Simulation summary

PBE+rVV10L gives V2S3Te (P3m1) (on the lattice of Mo2S3Te) a magnetic moment of 0.28 μB per atom.
DFT-PBE gives CsCl-type rhodium aluminide a N(E) within ~0.2 eV of EF of 0.287 states/eV per atom, a mean carrier speed at the Fermi energy of 5.500 10⁵ m/s, a Hill-averaged shear modulus GH of 91.14 GPa, a polycrystalline Young's modulus (Hill) of 236.7 GPa, a ΔE (vs. P3m1 phase) of -694.9 meV/atom and a Voigt-Reuss-Hill Poisson ratio ν_VRH of 0.298.
DFT-PBEsol gives CoFe (P6̄m2) (remark: doubtful) a N(E) within ~0.2 eV of EF of 1.739 states/eV per atom and a mean carrier speed at the Fermi energy of 2.544 10⁵ m/s.
PBE+D3(BJ) predicts that beta-silicon nitride (+1% equibiaxial strain in (101̄0), other strain components zero) has an orientationally averaged effective hole mass (harmonic average) of 0.985 m0.